## monoclinic Sc$_2$BiTl$_3$S$_6$ in C2/m
DFT (r2SCAN) results
r2SCAN gap without the coupling: 0.99 eV

## orthorhombic PtPdNb$_2$ in Cmmm
DFT (r2SCAN) results
permittivity at 633 nm (ε1): -12
permittivity at 633 nm (ε2): 29